{"compound": "an N vacancy with added 2 H near the interface of Al2O3 on GaN(0001)", "system": "6.2 Å into the GaN from interface 2, the N face, (000-1), of GaN against Al2O3", "method": "r2SCAN", "remark": "one site in one model; shallow levels aren't counted; the passivant doesn't stay bonded at the defect", "energetically favoured charge state with EF at the top of the GaN valence band [e]": 3, "stable charge state at the CBM of GaN [e]": 1}
{"compound": "N vacancy with added H near the interface of SiO2 on the polar faces of GaN", "system": "5.9 Å into the GaN from its (000-1) nitrogen-face interface with SiO2 (interface 2)", "method": "HSE06", "remark": "one site in one model; shallow levels aren't counted; the passivant doesn't stay bonded at the defect; its depth differs with its charge", "energetically favoured charge state with EF at the top of the GaN valence band [e]": 4, "stable charge state at the CBM of GaN [e]": 0.00}
{"compound": "Al2SiO5/GaN(0001) interface with a nearby nitrogen vacancy", "system": "depth 0.8 Å in GaN, interface 2 = N-polar (000-1) GaN meeting Al2SiO5, 3 Ga + 1 Si nearest neighbours", "method": "HISS", "remark": "one site in one model; shallow levels aren't counted; includes a wider rearrangement of the stack", "energetically favoured charge state with EF at the top of the GaN valence band [e]": 3, "stable charge state at the CBM of GaN [e]": 0.00}
{"compound": "an Al vacancy near the interface of pseudomorphic Al0.25Ga0.75N on GaN(0001)", "system": "1.6 Å into the Al0.25Ga0.75N from interface 1, the Ga face, (0001), of GaN against Al0.25Ga0.75N, at a site bonded to 4 N", "method": "TASK", "remark": "one site in one model; shallow levels aren't counted; the defect moves or rebonds away from this site", "energetically favoured charge state with EF at the top of the GaN valence band [e]": 3, "stable charge state at the CBM of GaN [e]": -3}
{"compound": "an N vacancy with added F near the interface of Si3N4 on the polar faces of GaN", "system": "3.9 Å into the GaN from interface 1, the Ga face, (0001), of GaN against Si3N4", "method": "HISS", "remark": "one site in one model; shallow levels aren't counted", "energetically favoured charge state with EF at the top of the GaN valence band [e]": 2, "stable charge state at the CBM of GaN [e]": 0.00}
{"compound": "gallium vacancy near the interface of HfO2 with the (0001) surface of GaN", "system": "depth 0.9 Å in GaN, interface 1 = Ga-polar (0001) GaN meeting HfO2, 3 N + 1 O nearest neighbours", "method": "HSE06", "remark": "one site in one model; shallow levels aren't counted; the defect moves or rebonds away from this site; includes a wider rearrangement of the stack", "energetically favoured charge state with EF at the top of the GaN valence band [e]": 4, "stable charge state at the CBM of GaN [e]": -3}
{"compound": "V_N near the interface of coherently strained Al0.5Ga0.5N on GaN(0001)", "system": "3.5 Å from interface 1 into the Al0.5Ga0.5N facing the Ga-polar (0001) face of GaN, bonded to 2 Al plus 2 Ga", "method": "HSE06", "remark": "one site in one model; shallow levels aren't counted", "energetically favoured charge state with EF at the top of the GaN valence band [e]": 3, "stable charge state at the CBM of GaN [e]": 1}